First-principles data

| Formula | Symmetry | System | Theory | Remark | Highest-frequency Γ mode without LO–TO splitting [cm⁻¹] |
|---|---|---|---|---|---|
| orthorhombic CsNO3 | Pmmn | -1% (100) biaxial strain | SOGGA | without LO-TO splitting | 1425 |
| monoclinic LaAlTa2O8 | P2/m | - | MACE-MPA-0 (machine-learned potential) | without LO-TO splitting | 779 |
| tetragonal Mo4N3 | I4/mmm | - | DFT-HSE06 | without LO-TO splitting | 613 |
| rhombohedral Pb4S2SeTe | R3m | - | DFT-PBEsol | without LO-TO splitting | 218 |